{"formula": "MgRhNiIn", "sg": "F-43m", "xc": "DFT-PBEsol", "compression modulus [GPa]": 138}